| formula | system | functional | remark | isotropic ¹³C hyperfine coupling a [MHz] | axial ¹³C hyperfine coupling b (A∥ = a + 2b) [MHz] |
|---|---|---|---|---|---|
| cubic diamond (carbon) | N–B complex (N$_{\mathrm{C}}$–B$_{\mathrm{C}}$), charge -1, spin 1/2, about Cs symmetry, nucleus: C with 3 C at 1.48 Å, with the most spin | r²SCAN on HSE06 geometries | in a test radical the isotropic part was over 25% off the all-electron value | 228 | 63.3 |
| 4H-carborundum | complex of Si-site vanadium and C-site Cl, 4H polytype, charge -1, spin 3/2, on the hexagonal site of C and the hexagonal site of Si, about Cs symmetry, nucleus: C with 4 Si at 1.87 to 1.90 Å, 3.3 Å from the atom with the most spin, mean of 2 alike | r²SCAN on HSE06 geometries | in a test radical the isotropic part was over 25% off the all-electron value | 7.08 | 1.14 |